At the DFT-PBEsol level, HfGeTiSiO8 (space group I-4m2) (remark: doubtful: the cell and its end members may not have kept one structure) shows a formation energy referenced to the I-4m2 phases of HfGeSi2O8 and HfGeTi2O8 of 72.69 meV per atom.